{"compound": "surface-hydroxylated m-HfO₂(1̄11) (2.3 OH_t and 2.3 OH_br per nm²)", "system": "surface Hf atom (bonded to 6 O, and to O of the adsorbate; 1.6 Å below the adsorbate-free surface's top heavy atom) beside the adsorbed product of the step O-Sn(NMe2)3* + H2O → O-Sn(NMe2)2(OH)* + HNMe2 (earlier: Sn(NMe2)4 binds at O-H and loses NMe2 as HNMe2), coverage 0.76 per nm²", "method": "HSE06 ΔSCF on r²SCAN+rVV10 geometries", "remark": "its lab check passed, but had no case like this; the product may have lower forms; less sure for a transition metal in a compound", "Hf 4f7/2 binding energy shift relative to the substrate peak [eV]": 0.21}